{"formula": "non-crystalline In–Ga–Zn oxide with [In]:[Ga]:[Zn] = 5:1:3", "case": "metal atom (of those within 4 Å) whose 1s level changes most at interstitial H (charge +1)", "xc": "HSE06 ΔSCF on r2SCAN geometries", "remark": "not checked against measurements; a learned potential made the glass; without the cell's charged background, about 0.2 eV higher per unit of positive charge; some sites aren't minima in HSE06; some sites include a lasting rearrangement of the glass", "mean Zn 2p core-level binding-energy shift over 6 Zn sites (relative to the Zn mean in the defect-free film) [eV]": 0.11, "Zn 2p BE shift vs. the defect-free film's Zn mean (lowest of 6 Zn sites) [eV]": -0.20, "highest Zn 2p core-level shift among 6 Zn sites, relative to the mean Zn 2p binding energy of the defect-free film [eV]": 0.27}
{"formula": "the gas-phase reaction WO2I → WO2 + I", "xc": "optB88-vdW//PBE0-D3(BJ)", "remark": "not checked against measurements", "enthalpy of reaction at 298 K [kJ/mol]": 317.5}
{"formula": "β-silicon nitride", "case": "antisite Si on the N sublattice paired with Ge substituting for Si, charge +3, Cs symmetry, local vibrational mode: the 3rd highest of 4, mostly of atoms other than the defect's Si, in a phonon gap", "xc": "r2SCAN meta-GGA", "remark": "its lab check passed, but had no case like this; may lie within the host's longitudinal optical band", "harmonic wavenumber [cm-1]": 765}
{"formula": "molecular O2 interstitial defect in amorphous InGaO (In/Ga = 1/2)", "case": "n-type limit with EF at the CBM, vs. O2 gas", "xc": "HISS", "remark": "a learned potential made the glass; not checked against measurements, and a related check on crystals missed; without dispersion", "site-to-site standard deviation of the formation energy E_f in the 0 charge state (sites beside voids) [eV]": 0.36, "site-to-site standard deviation of the formation energy E_f in the -1 charge state (sites beside voids) [eV]": 0.27, "site-to-site standard deviation of the formation energy E_f in the -2 charge state (sites beside voids) [eV]": 0.39}
{"formula": "C2H4 adsorbed on Ru(0001)", "xc": "rev-vdW-DF2", "remark": "this method missed its lab check on binding energies", "harmonic Gibbs free energy of adsorption at 10 Pa and 200 °C [eV]": -0.26, "harmonic Gibbs free energy of adsorption at 10 Pa and 300 °C [eV]": 0.00, "harmonic Gibbs free energy of adsorption at 10 Pa and 400 °C [eV]": 0.25}
{"formula": "SiH3SiHSiH3(ads) → SiH3SiH(ads) + SiH3(ads) on Si-terminated t-MoSi2(112)", "xc": "rev-vdW-DF2", "remark": "the saddle is mainly another motion than the bond's breaking", "TS bond distance of the cleaving Si–Si bond [Å]": 2.40, "transition-state imaginary-mode wavenumber with immobile slab atoms, sign dropped [cm-1]": 65, "Q_ads^TS (Bader, net) [e]": 0.00, "ΔZPE‡ (forward) [eV]": -0.01}
{"formula": "the reaction BH2I* → BHI* + H* on Mo(321)", "xc": "rev-vdW-DF2", "remark": "this method missed its lab check", "activation energy from the adsorbed reactant [eV]": 0.65, "ETS − E(gas-phase reactant) [eV]": -2.69}
{"formula": "amorphous oxide of In and Zn in the atomic ratio 1:1", "case": "O atom (bonded to 2 In and 2 Zn; to 2 In and 1 Zn without the defect; 3.33 Å from the defect) at interstitial H (charge -1; as a hydroxyl; nearest metals Zn at 2.2 Å, Zn at 2.4 Å, In at 2.6 Å, In at 2.6 Å and In at 2.7 Å)", "xc": "HSE06 on r2SCAN geometries", "remark": "such values missed their lab check; a learned potential made the glass; metals trap two of the electrons, and in HSE06 such forms are almost never as stable as charge +1; includes a lasting rearrangement of the glass", "NQCC C_Q for ¹⁷O [MHz]": -3.89}
{"formula": "a-SiO2 with 4.1 OH/nm²", "case": "reaction O-H* + O-Si(nPr)(OMe)2* → (O)2Si(nPr)(OMe)* + MeOH (later ligand exchange; following O-H* + Si(nPr)(OMe)3 → O-Si(nPr)(OMe)2* + MeOH; the grafted Si is bonded to one O of the surface), A = 1.45 nm² per surface cell", "xc": "r2SCAN+rVV10", "remark": "this method missed its lab check on barriers; one patch of a glass that a learned potential made; the saddle covers only part of the step", "forward reaction barrier, Ea,fwd [eV]": 1.21, "energy barrier of the reverse surface reaction, from adsorbed products [eV]": 0.86}
{"formula": "clean (110) surface of RuAl", "case": "C atom (in C12H13Ru; bonded to 2 H and 2 C; one of 2 alike) of reacted (benzene)(1,3-cyclohexadiene)ruthenium (split into C12H13Ru (on Al and Ru) and H (on Ru)), adsorption density 1.00 nm⁻²", "xc": "r2SCAN ΔSCF on r2SCAN+rVV10 geometries", "remark": "its lab check passed, but had no case like this; other products may be lower; the hole is probably overscreened in this small cell; a charge-transfer final state, so the main line may lie higher", "C 1s binding energy (referenced to the Fermi level, calibrated to one measured line) [eV]": 285.25}
{"formula": "Ta(NH2)Br3* → Ta(NH2)Br2* + Br* on the N-terminated ε-TaN(10-11) surface", "xc": "harmonic transition-state theory on r2SCAN+rVV10//rev-vdW-DF2", "remark": "the same calculation in rev-vdW-DF2 missed its lab check on barriers; no saddle, as the path falls straight to the products", "log₁₀ of the forward rate constant kf (s⁻¹) at 200 °C": 12.8, "log₁₀ of the forward rate constant kf (s⁻¹) at 300 °C": 12.7, "log₁₀ of the forward rate constant kf (s⁻¹) at 400 °C": 12.7, "log10 of the reverse rate constant in s⁻¹ at 300 °C, per site at unit coverages": 6.3}
{"formula": "bare AlN(10-10)", "case": "recoil ejection of N from the surface, kick along the outward normal to the N atom, which has 4 N-Al bonds to the surface and lies 0.84 Å below the highest atom, 0.93 nm² cell at 0 K, one trajectory after a recoil of 12.51 eV", "xc": "r2SCAN molecular dynamics", "magnetic moment from the spin density inside the N's atomic spheres at a simulation time of 4.18 fs [Bohr magnetons]": 0.00, "magnetic moment from the spin density inside the N's atomic spheres at a simulation time of 8.67 fs [Bohr magnetons]": 0.00, "magnetic moment from the spin density inside the N's atomic spheres at a simulation time of 12.77 fs [Bohr magnetons]": 0.00, "magnetic moment from the spin density inside the N's atomic spheres at a simulation time of 18.54 fs [Bohr magnetons]": 0.96, "magnetic moment from the spin density inside the N's atomic spheres at a simulation time of 25.34 fs [Bohr magnetons]": 1.14, "magnetic moment from the spin density inside the N's atomic spheres at a simulation time of 32.28 fs [Bohr magnetons]": 1.28}
{"formula": "aqueous-phase silicon–nitrogen bond hydrolysis assisted by NH3 in silicon nitride modeled as the SiF3-N(SiH3)2 cluster", "case": "3 extra explicit H2O, [etchant] = 1 M, associative pathway", "xc": "r2SCAN-D4/SMD//B3LYP-D4", "remark": "this method missed its lab check", "Gibbs energy change ΔG for forming the prereaction complex from the separated reactants at 25 °C [kJ/mol]": 30.3, "Gibbs free energy of the first intermediate (adduct) relative to the separated reactants at 25 °C [kJ/mol]": -3.9, "G(INT2, adduct) − G(separated reactants) at 25 °C [kJ/mol]": -42.7, "ΔG(separated reactants → H-transfer TS3) at 25 °C [kJ/mol]": 3.2, "ΔG(INT3, adduct) vs. separated reactants at 25 °C [kJ/mol]": 1.1, "G_TS4 − ΣG(isolated reactants) at 25 °C (cleavage of the Si–N bond and transfer of H) [kJ/mol]": -3.7}
{"formula": "monoclinic hafnium oxide", "case": "Si substituting for Hf, net magnetization 1 μB (q = +1), 0 μB (q = 0)", "xc": "DD-r2SCAN", "configuration coordinate displacement ΔQ for the +1/0 transition [amu^½ Å]": 3.41, "largest atom displacement on changing charge state, +1/0 [Å]": 0.28}
{"formula": "an isolated pair of neutral C and F atoms", "case": "lowest electronic state found, classical scattering by the repulsive part of the potential, by centre-of-mass energy", "xc": "scalar-relativistic MP2", "remark": "not checked against measurements", "momentum-transfer cross section at 100 eV [Å²]": 1.17, "momentum-transfer cross section at 300 eV [Å²]": 0.660, "momentum-transfer cross section at 1000 eV [Å²]": 0.258, "momentum-transfer cross section at 3000 eV [Å²]": 0.0853}
{"formula": "electron-induced heterolytic cleavage VO2F → VOF⁺ + O⁻ in the gas phase", "xc": "PBE0-D3(BJ)//ωB97X-D3(BJ)", "remark": "not checked against measurements", "Eth (thermochemical, 0 K) [eV]": 12.67}
{"formula": "organosilicate glass (SiCOH) with 25% of the bridging O atoms replaced by CH2 (Si32C16O48H32 supercell)", "case": "reaction Si-O + HF → Si-F + H-O of one molecule with one Si-O bond, one bond selected for low E_product, r = 1.62 Å, θ(Si–O–Si) = 162°, nearest neighbors of attacked Si: 4 O, of leaving O: 2 Si", "xc": "rev-vdW-DF2 on r2SCAN+rVV10 geometries", "remark": "the same calculation in r2SCAN+rVV10 missed its lab check on reaction energies; the glass is a bond-switching model", "reaction energy relative to the gas-phase molecule and the pristine glass (negative = exothermic) [eV]": -0.56}
{"formula": "polar orthorhombic Hf0.5Zr0.5O2 (space group Pca2_1) with 12.5% of the cations replaced by La and 12.5% by Nb", "case": "0 GPa, Hf12Zr12La4Nb4O64 quasirandom supercell, single configuration", "xc": "DFT (PBEsol)", "remark": "not checked against measurements", "a-axis length [Å]": 5.294, "unit-cell parameter b [Å]": 5.101, "lattice constant c [Å]": 5.128}
{"formula": "bare α-Al2O3(0001)", "case": "reaction AlCl3(PMe3)* + PMe3(g) → AlCl3(PMe3)2* at a top Al atom (originally bonded to 3 O), 1.37 nm² cell", "xc": "RPBE//r2SCAN+rVV10", "remark": "not checked against measurements; a state may be metastable", "ligand-uptake reaction energy [eV]": 0.52}
{"formula": "InGaZnO4 (amorphous, low density, 4.75 g/cm³)", "case": "Zn atom (bonded to 4 O; 3.60 Å from the defect) at an O vacancy holding one H (charge +1; as H on metal; the missing O was bonded to 1 Ga and 3 Zn; nearest metals Ga at 1.7 Å, Zn at 2.0 Å, Zn at 2.3 Å, Zn at 2.6 Å and Ga at 3.8 Å)", "xc": "HSE06 on r2SCAN geometries", "remark": "such values missed their lab check; a learned potential made the glass", "electric quadrupole interaction constant C_Q(⁶⁷Zn) [MHz]": 24.3}
{"formula": "(11-21) twin boundary of WC (WC structure)", "xc": "RPBE", "remark": "not checked against measurements", "work of separation (W_sep) [J m⁻²]": 5.45}
{"formula": "pair of neutral Ru and Pb atoms in vacuum", "case": "ΔE = E_pair − ΣE_atom, lowest electronic state identified", "xc": "scalar-relativistic LDA", "remark": "not checked against measurements; lacks spin-orbit coupling, which matters here", "interaction energy at a separation of 1.8 Å [eV]": 5.400, "interaction energy at a separation of 2 Å [eV]": -0.950, "interaction energy at a separation of 2.2 Å [eV]": -3.408, "interaction energy at a separation of 2.4 Å [eV]": -4.068}
{"formula": "Cu(111) with Sb in a quarter of its top layer", "xc": "r2SCAN+rVV10", "remark": "the added element's arrangement is assumed", "E_vac − EF [eV]": 4.46}
{"formula": "NiSi2", "sg": "Fm-3m", "xc": "r2SCAN+rVV10//rev-vdW-DF2 in VASP", "E_f [eV atom⁻¹]": -0.35, "observed": "formation enthalpy -20.7 kcal/mol (CaF2 type)"}